Computed values

According to LDA, wurtzite-structure GaN with 33.3% of its cation sites occupied by Lu ((0001) epitaxial film, -1% biaxial strain, alloy modeled by one Ga$_{32}$Lu$_{16}$N$_{48}$ SQS, polarization reversal of 48 formula units along the lowest path found without constraints) (remark: not checked against measurements) has a switching barrier of 79.9 meV per formula unit. According to HSE06, H at an interstitial site paired with Sr at the Zr position in monoclinic ZrO$_2$ (lowest-energy configuration for each charge state) (remark: the pair may not be bound; it may have changed its form; not checked against measurements) has a change in formation energy at -2% biaxial strain in the (001) plane (charge -3, Fermi level at the valence band top) of 504 meV. According to PBEsol (partly with r²SCAN force constants) + T-matrix, interstitial Ta in zinc-blende GaAs (F-43m) (charge +2, 3 unpaired electrons) (remark: not checked against measurements; the defect's scattering is probably a little low; a charged defect's resonance can depend on the cell's size; leaves out scattering by the defect's spin or reorientation) has a lowest resonant phonon-scattering frequency (sharp or broad, from the scattering phase shifts) of 2.0 THz. At the PBEsol ΔSCF on r²SCAN geometries level, an O atom (bonded to 1 Si at 1.86 Å, 2 Hf at 2.19 to 2.43 Å and 2 Ti at 2.42 to 2.43 Å; bonded to the added Si; 1.3 Å outside the electrode's outer plane that the polarization points towards) at Si on Ti's site (in the electrode's outer plane that the polarization points towards) in a stack of orthorhombic Hf0.5Zr0.5O2 between TiN(111) electrodes with 5.6 more O per nm² (remark: atoms' shifts narrowly missed their lab check; one small model of the interface; the oxide has a head-to-head domain wall; the oxide's binding energies are probably too high) shows a core-level O 1s binding energy (from the Fermi level, calibrated to one measured line) of 532.15 eV. At the rev-vdW-DF2 level, the elementary step CH$_3$CCH* → CH$_2$CCH* + H* on the Al/Cu-terminated θ-CuAl$_2$(101) surface (remark: this method missed its lab check) shows an activation barrier from the adsorbed reactant of 1.55 eV and an energy of the transition state relative to the gas-phase reactant of -0.38 eV. According to r2SCAN, vanadium at the Si position paired with C on the Si site in 4H-SiC (P6$_3$mc, No. 186) (4H polytype, charge +1, Cs symmetry, local vibrational mode: the 6th highest of 6 found about its light atoms, mainly a stretch of C-C, in a phonon gap) (remark: the defect has a further local mode, which wasn't calculated) has a share of the mode's kinetic energy (on a C 1.67 Å from the defect's C, the higher in share of 2 such) of 0.39, a share of the mode's kinetic energy (on the defect's C) of 0.27, a share of the mode's kinetic energy (on a C 1.66 Å from the defect's C) of 0.07, a share of the mode's kinetic energy (on a C 1.68 Å from the defect's C) of 0.03, a share of the mode's kinetic energy (on a C 1.67 Å from the defect's C, the lower in share of 2 such) of 0.02 and an angle of the motion from the c axis (for the defect's C) of 8 degrees. At the DD-RSH-CAM level, Rh at the In position in In$_3$AlAs$_4$ (P$\bar{4}$3m, No. 215) (alloy with ordered site occupancies) (remark: a charge may not be stable) shows a highest stable charge of 2 e. According to r²SCAN on HSE06 geometries, Si at the B position paired with O at the N position in hexagonal BN (at the measured lattice, charge -1, spin 1/2, about C1 symmetry, nucleus: Si with 2 N at 1.76 to 1.78 Å, part of the defect and with the most spin) (remark: this charge is never the stable one; the isotropic part lacks core polarization) has an isotropic ²⁹Si hyperfine coupling a of -262 MHz and an axial ²⁹Si hyperfine coupling b (A∥ = a + 2b) of -68.4 MHz.